Simulation summary

* D03 Co3Fe, dilute Sn impurity: DFT-r2SCAN (remark: it replaces Co) heat of solution at saturation 0.68 eV, change of volume 8.9 Å³ per solute atom
* AgTaO3 (R-3c): DFT-r2SCAN energy above hull 0.0 meV/atom, cohesive energy 6.10 eV/atom, density 9.23 g/cm³, formation energy with spin-orbit coupling -2.226 eV/atom; vs lab value: AgTaO3 (perovskite type): density 9.244 g/cm³ (X-ray cell volume)